First-principles data

formula, symmetry, method, result
tetragonal K2TeO2F4, I4/m, DFT (r2SCAN), volume per atom 17.1 Å3/atom
orthorhombic NiMnZr, Imma, DFT (r2SCAN), color coordinate L* 80; a* value -3; b* (CIELAB color) 4; CIELAB chroma C* 5